Computed values

At the harmonic transition-state theory on optB88-vdW//rev-vdW-DF2 level, the loss of one I atom from adsorbed AlH₂I to the Al/Rh-terminated RhAl(110) surface, leaving AlH₂* and I* (remark: the same calculation in rev-vdW-DF2 missed its lab check on barriers; a bond is so stretched that an adsorbate may be little more than its pieces; the barrier may be far too high, as the path may not begin at the reactant's lowest pose; the saddle is mainly another motion than the bond's breaking) shows a log10 k_fwd (s⁻¹) at 200 °C of 6.3, a log10 k_fwd (s⁻¹) at 300 °C of 7.3 and a log10 k_fwd (s⁻¹) at 400 °C of 8.0. According to ωB97X-D3(BJ), gaseous HfCl2(NH3) (name: amminedichlorohafnium) has a shortest Hf–Cl bond length (central atom to ligand) of 2.325 Å, a longest Hf(center)–Cl(ligand) distance of 2.376 Å, a Hf–N distance of 2.524 Å, an angle Cl-Hf-Cl of 131 deg, a smallest Cl–Hf–N valence angle of 79 deg and a largest ∠Cl–Hf–N of 150 deg. According to DD-PBE0 on HSE06 geometries, the Ag interstitial (Agᵢ) in α-quartz silicon(IV) oxide (charge 0, spin 1/2, about C2 symmetry, nucleus: Ag with 4 O at 2.36 to 2.58 Å and 1 Si at 2.46 Å, part of the defect and with the most spin) (remark: this charge is never the stable one) has an integrated spin magnetization in the atom's Voronoi volume of 0.349 electrons. According to ωB97M-V//ωB97X-D3(BJ), Sc-atom loss from Sc(NH₂)⁻ to give NH₂⁻ in the gas phase (remark: not checked against measurements) has a D(0 K) of 3.34 eV. At the ωB97M-V//ωB97X-D3(BJ) level, the gas-phase dissociative electron attachment e⁻ + GeMeBr3 → GeMeBr2⁻ + Br (remark: not checked against measurements) shows a minimum energy thermochemically required for the reaction at 0 K of 0.25 eV. At the LDA level, tetragonal P42/nmc HfO₂ with Ce substituting 6.25% of the cations (no applied stress, one SQS realization with cell contents Hf₃₀Ce₂O₆₄) (remark: the same calculation in r2SCAN+rVV10 missed its lab check; functionals disagree widely) shows a one third of the trace of the static dielectric tensor at fixed strain of 50.7, a lowest principal low-frequency permittivity at constant strain, electronic plus ionic of 20.0, an intermediate principal value of the clamped static dielectric tensor of 62.3 and a highest principal static relative permittivity at constant strain of 69.9. According to r2SCAN+rVV10, a 2-atom molybdenum cluster supported on bare β-Si₃N₄(0001) (minimum-energy piled-up or vertical arrangement) (remark: an atom lies within the surface; the surface is metastable, as it has a lower form) has a shortest Mo-Mo distance in the cluster of 2.07 Å, a d_min to surface N of 2.32 Å, a total Bader charge of the cluster of 2.25 e, a Σm_Hirshfeld over the cluster atoms (spin only) of 0.0 Bohr magnetons and an adhesion energy from a single-point free-cluster reference at the supported geometry (positive if bound) of 7.81 eV. According to r2SCAN, the rock-salt TiC Σ3 (55-1)/(117)[1-10] asymmetric tilt grain boundary (remark: not checked against measurements) has a work of separation of the interface of 3.69 J m⁻². At the ωB97M-V//ωB97X-D3(BJ) level, the gas-phase ion-pair dissociation e⁻ + SnFCl₂ → SnFCl⁺ + Cl⁻ + e⁻ (remark: not checked against measurements) shows a minimum energy thermochemically required for the reaction at 0 K of 8.55 eV. At the TASK on r2SCAN geometries level, β-Ga₂O₃ (space group C2/m) doped with 9.5×10²⁰ cm⁻³ Ti substituting for 2.5% of the Ga (ordered array of neutral impurities, 6 nearest-neighbor O, pure host's r2SCAN lattice, spin-orbit coupling neglected) (remark: not checked against measurements) shows a magnetic moment per dopant atom of 0.99 Bohr magnetons, a spin magnetic moment at the Ti site of 0.93 Bohr magnetons and a magnetic moment on the atoms neighboring Ti of -0.10 Bohr magnetons. According to PBEsol on r2SCAN+rVV10 geometries, a free-standing (110) film of 6 cation layers cut from tetragonal (P42/nmc) ZrO2 (indexed on a 3.6 × 3.6 × 5.2 Å cell, with 2 NH3 taken up on each face per 26 Å² cell) (remark: not checked against measurements; it may have no barrier to the lower form; sensitive to the arrangement of H; only metastable) has an absolute vacuum-level difference between the two surfaces of 0.01 eV. According to B2GP-PLYP-D3(BJ)//ωB97X-D3(BJ), the MnCl(CO)₄⁻ + CO⁺ ion-pair channel of gas-phase MnCl(CO)₅ under electron impact (remark: not checked against measurements; spin-contaminated) has a minimum energy thermochemically required for the reaction at 0 K of 13.42 eV. According to HISS, a Si dangling bond (backed by three Si, a centre of the Pb family) near the interface of SiO2 on Si(001) under 1.5% biaxial compression (at a depth of 0.9 Å in the Si from interface 1) (remark: one site in one model; the same calculation in HSE06 failed its lab check) has a trap energy E_T − E_V for the 0/-1 transition, referenced to the Si valence band of 1.06 eV. According to r2SCAN, a Sr–C defect pair (Sr_Hf–C_O) in monoclinic ordered Hf₀.₅Zr₀.₅O₂ (space group Pc) (polar orthorhombic phase, Hf and Zr in alternate (001) planes, charge +4, at a 3-fold site of O, C1 symmetry, local vibrational mode: the highest of 5, mainly a stretch of O-C) (remark: its lab check passed, but had no case like this; the structure changed as it relaxed) has a harmonic vibrational frequency shift on substituting ¹³C for the defect's ¹²C of -43.8 cm-1 and a harmonic isotopic shift on replacing ¹⁶O with ¹⁸O at a site 1.27 Å from the defect's C of -16.3 cm-1. According to PBE0-D3(BJ)//ωB97X-D3(BJ), the gas-phase dissociative electron attachment e⁻ + Rh(hfac)(CO)2 → Rh(CO)2⁻ + hfac (hfac: hexafluoroacetylacetonato) (remark: not checked against measurements) has a minimum energy thermochemically required for the reaction at 0 K of 2.32 eV. According to r2SCAN+rVV10, one Pt atom on free-standing monolayer 1T-PtSe2 with one Pt vacancy (remark: this method missed its lab check; a much deeper state that heals the lattice may be missing; a lower state that displaces an atom of the sheet isn't counted) has an adsorption energy at the most stable site, relative to the isolated atom (positive = bound) of 5.85 eV, a ΔE at the most stable site vs. bulk Pt of 0.26 eV and an energy at the global minimum site vs. adatom on the pristine sheet of -2.31 eV. According to HISS, Se on O's site in InGaZnO4 (space group P2/m) (with its cations ordered, on the O site with 2 Ga + 2 Zn neighbours at a mean 2.03 Å, net spin 0 μB at charge +2 and 1 μB at charge +1) (remark: one charge is never the lowest (negative U); this method missed its lab check) has a charge-state transition level (2+/+) referenced to the VBM of 1.93 eV and a charge-state transition level (2+/+) under the CBM of 2.11 eV. At the r2SCAN+rVV10 level, the band of the Ge-B stretch of BH2 bonded to two Ge (mixed with the skeletal bend at GeH bonded to B, Ge and two Si; the higher in wavenumber of 2 such; one mode per cell) at the reacting site after the step BH3(g) + H* → BH2* + H2(g) (at a surface Ge atom next to Ge) on Si(001)-2x1 with a chemisorbed H layer (cell area 2.4 nm²) (remark: not checked against measurements; this method's intensities are noisy on Si and Ge, and weak ones by twofold or more; the product may have lower forms) shows an out-of-plane IR intensity per cell of 0.1 km/mol. At the r2SCAN level, As-doped 3C-SiC (F-43m, 7.6×10²⁰ cm⁻³, 1.56% of Si sites substituted) (periodic charge-neutral doping, pristine r2SCAN lattice constants, SOC not included) (remark: the same calculation in HSE06 missed its lab check) shows a calculated electron-induced band gap change in the pristine host (jellium model, equal carrier density) of -0.006 eV, a Drude effective mass of the pure host with as many conduction electrons on a homogeneous positive background of 0.343 m_e and an unscreened Drude plasma energy with the dopants replaced by jellium at the same free-electron density of 1.74 eV. At the r2SCAN level, a Ga atom (bonded to 4 O; 3.85 Å from the defect) at an O vacancy (charge 0; the missing O was bonded to 4 Zn; nearest metals Zn at 1.6 Å, Zn at 1.7 Å, Zn at 1.7 Å, Zn at 1.9 Å and Zn at 3.7 Å) in a-GaZnO (Ga:Zn = 1:5) (remark: not checked against measurements; a learned potential made the glass; with the core hole its sign may differ) shows a Ga 1s BE shift (initial state only) vs. mean Ga BE of the defect-free film of 0.17 eV and a Ga 1s binding energy shift in the initial-state approximation, relative to the same atom without the defect of 0.04 eV. At the ωB97M-V/SMD//B3LYP-D4 with 12 explicit outer waters level, the reaction of [As(OH)₃] with H₄SiO₄ in water to give [As(H₃SiO₄)(OH)₂] and H₂O (ligand, in any protonation state: silicate) (remark: not checked against measurements, and ωB97M-V/SMD's mean absolute error on binding constants is 1.8 log units; a structure keeps a stray imaginary mode) shows a common logarithm of the reaction equilibrium constant at 25 °C of 0.9 and a ΔG°_rxn(25 °C) of -5.3 kJ mol⁻¹. According to r2SCAN, polar orthorhombic (Pca21) HfO₂ with Eu on 12.5% of the cation sites and compensating vacancies on 3.12% of the O sites (0 GPa, Hf₂₈Eu₄O₆₂ quasirandom supercell, single configuration, single domain, 1-axis on the long axis, 3-axis on the polarization vector as defined from cubic fluorite) (remark: not checked against measurements) has a second-order elastic constant C44 of 79 GPa, a second-order elastic constant C55 of 60 GPa and a second-order elastic constant C66 of 102 GPa. At the optB86b-vdW level, an antiparallel bilayer of WSi2N4 on MoSi2N4 in AbBcBbA AcCbCcA stacking (sites labeled bottom to top, uppercase for anions and lowercase for cations, strained to the same lattice parameter) (remark: not checked against measurements) shows a change in electrostatic potential from the bottom vacuum to the top vacuum of 1.3 mV. At the PBE0-D3(BJ)//ωB97X-D3(BJ) level, the electron-attachment-induced fragmentation of vapor-phase TiCl(NH₂)₂ into Ti(NH₂)₂⁻ and neutral Cl (remark: not checked against measurements) shows a minimum energy thermochemically required for the reaction at 0 K of 4.68 eV. According to r2SCAN+rVV10, cation-codoped polar orthorhombic Hf₀.₅Zr₀.₅O₂ containing Sc (12.5% of cation sites) and Nb (12.5% of cation sites) (stress-free, one Hf₁₂Zr₁₂Sc₄Nb₄O₆₄ SQS, homogeneous ferroelectric reversal along the tetragonal-mediated path) (remark: not checked against measurements) has an energy barrier for polarization reversal of 53.7 meV per formula unit, a total energy change on polarization reversal with the dopant configuration frozen of -1.6 meV per formula unit and a switched charge density along c divided by two (P_s) of 55.1 μC/cm². At the CCSD(T)//ωB97X-D3(BJ) level, the gas-phase dissociative electron attachment e⁻ + GaMe2(SMe) → GaMe2 + SMe⁻ (remark: not checked against measurements) shows a minimum energy thermochemically required for the reaction at 0 K of 1.85 eV. According to ωB97X-D3(BJ), the homogeneous gas reaction in which RuCl₄ oxidatively adds H₂ to afford RuH₂Cl₄ (remark: a ground state's spin is unsure) has a Hirshfeld atomic charge on ruthenium in reactant 1 of 0.51 e. According to rev-vdW-DF2, an ordered monolayer of the amine C6H7N (R-NH2 → RNH2*, R = phenyl) on clean (001) surface of monoclinic HfO₂ (molecules packed at 2.53 per nm², 2 to a cell) (remark: this kind of calculation missed its lab check; includes a rearrangement of the surface) has a SAM thickness (uncoated surface's top atom to molecules' top atom, H atoms excluded) of 4.3 Å. At the B2GP-PLYP-D3(BJ)//ωB97X-D3(BJ) level, the appearance of F⁺ from gaseous CHF₂CN under electron impact (co-products: CHFCN + 2 e⁻) (parent molecule: difluoroacetonitrile) (remark: this method's mean absolute error is over its lab check's limit) shows a minimum energy thermochemically required for the reaction at 0 K of 21.87 eV. At the HSE06 level, missing O atom with N added, near the boundary of amorphous SiO₂ on amorphous InGaZnO₄ (model 2) (depth in a-InGaZnO₄ = 6.6 Å, relative to interface 1) (remark: one site in one model; not checked against measurements) shows an energy released on binding a free N atom, with the defect in charge state 0 both before and after of 5.18 eV and an energy gain on capture of a free N atom (positive if bound), Fermi level at the a-InGaZnO₄ conduction band minimum of 6.57 eV. At the ωB97M-V/C-PCM//B3LYP-D4 level, the neutral aqueous hydrolysis of Si(SiH₃)F₂-H (a molecular model of silicon) at the Si–H bond (3 additional explicit water molecules, pure water, associative mechanism) (remark: this method missed its lab check; the change with temperature is unreliable) shows a log10 of the reaction rate per bond in 1/s from the Eyring equation for pure water at 80 °C of 1.2 and a log10 of the reaction rate per bond in 1/s from the Eyring equation for pure water at 160 °C of 1.9. According to vdW-DF2, clean NiSi(010) with adsorbed Br₂, face indexed in Pnma with b the shortest axis (coverage 0.89 per nm², reacted: split into 2 × Br (on Si), 1 Br-Br bond opened) (remark: the thin slab distorts; the surface is metastable, as it has a lower form) has a shortest adsorbate–surface Br–Si distance of 2.34 Å.